Simulation summary

formula & symmetry & case & method & remark & result & experimental value \\
\hline
indium tin selenide (InSn2Se4) & I-42d, no. 122 & 300 K & r2SCAN+rVV10 & - & frequency at which the normalised accumulated lattice thermal conductivity reaches 50% 23 cm⁻¹; frequency at which the normalised accumulated lattice thermal conductivity reaches 90% 75 cm⁻¹ & - \\
Ge3(PO4)F3 & P1, no. 1 & - & r²SCAN & signs depend on the cell's orientation & electro-optic tensor element r43 1.80 pm/V; electro-optic tensor element r23 -1.72 pm/V; electro-optic tensor element r33 1.72 pm/V; electro-optic tensor element r51 1.53 pm/V; electro-optic tensor element r63 1.38 pm/V; electro-optic tensor element r21 0.68 pm/V & - \\
nickel cobalt manganese fluoride (NiCoMnF6) & P42nm, no. 102 & - & r2SCAN+U & - & calculated bandgap 3.5 eV & - \\
CdSe & P63mc & - & r2SCAN+rVV10 & - & highest phonon frequency ω_max 206 cm⁻¹; frequency of the highest longitudinal optical (LO) mode at the Γ point 206 cm⁻¹; average phonon frequency 123 cm⁻¹; first-moment Debye temperature 237 K; max. phononic bandgap width 28 cm⁻¹; ZPE 22.9 meV per atom & CdSe (wurtzite, P63mc): zone-centre LO phonon 217 cm⁻¹, Debye temperature 230 K (80 K) \\
matlockite-type BaClF & P4/nmm, no. 129 & - & HSE & - & ε_∞ 2.76; refractive index n 1.66; double refraction 0.013; sub-bandgap reflectance 0.062; electronic polarisability 6.19 Å³ per formula unit & refractive index 1.64 (tetragonal, single value) \\
Ba4RhSbO8 & Cmmm, no. 65 & hole transport & HSE06 with spin–orbit coupling & - & absolute Seebeck coefficient S(T = 600 K) at doping level N = 1e+18 cm⁻³ 741 μV K⁻¹; absolute Seebeck coefficient S(T = 600 K) at doping level N = 1e+19 cm⁻³ 543 μV K⁻¹; absolute Seebeck coefficient S(T = 600 K) at doping level N = 1e+20 cm⁻³ 347 μV K⁻¹; absolute Seebeck coefficient S(T = 600 K) at doping level N = 1e+21 cm⁻³ 163 μV K⁻¹ & - \\
sodium tungsten oxide (Na2W2O7) & Cmc21, no. 36 & - & r²SCAN & - & ε_∞ 4.30; ionic permittivity 89.4; refractive index n 2.07; double refraction 0.270; sub-bandgap reflectance 0.122; electronic polarisability 17.3 Å³ per formula unit & - \\
KAgP2O6 & P21/c, no. 14 & - & r²SCAN & - & highest phonon frequency ω_max 1314 cm⁻¹; frequency of the highest longitudinal optical (LO) mode at the Γ point 1314 cm⁻¹; average phonon frequency 450 cm⁻¹; first-moment Debye temperature 863 K; max. phononic bandgap width 87 cm⁻¹; ZPE 83.7 meV per atom & - \\
CuC2O2N2H10Cl2 & P-1 & - & r2SCAN+rVV10 & without LO-TO splitting & top zone-centre optical mode 3382 cm⁻¹ & - \\
Mg2AsN3 & Cmc21 & holes & HSE06 with spin–orbit coupling & - & absolute Seebeck coefficient S(T = 300 K) at doping level N = 1e+18 cm⁻³ 630 μV K⁻¹; absolute Seebeck coefficient S(T = 300 K) at doping level N = 1e+19 cm⁻³ 432 μV K⁻¹; absolute Seebeck coefficient S(T = 300 K) at doping level N = 1e+20 cm⁻³ 241 μV K⁻¹; absolute Seebeck coefficient S(T = 300 K) at doping level N = 1e+21 cm⁻³ 99 μV K⁻¹ & - \\
LiCaGaN2 & P21/c & holes & r2SCAN with spin–orbit coupling & - & maximum PF/τ at 300 K 17 ×10¹⁰ W/(m K² s); maximum PF/τ at 600 K 44 ×10¹⁰ W/(m K² s); maximum PF/τ at 900 K 65 ×10¹⁰ W/(m K² s) & - \\
ordered In0.5Al0.5CrO3 & R3, no. 146 & - & r2SCAN+U & - & √⟨u_c²⟩ of In at 298 K 0.063 Å; rms displacement of In perpendicular to c at 298 K 0.057 Å; √⟨u_c²⟩ of Al at 298 K 0.060 Å; rms displacement of Al perpendicular to c at 298 K 0.057 Å; √⟨u_c²⟩ of Cr at 298 K 0.054 Å; rms displacement of Cr perpendicular to c at 298 K 0.052 Å & - \\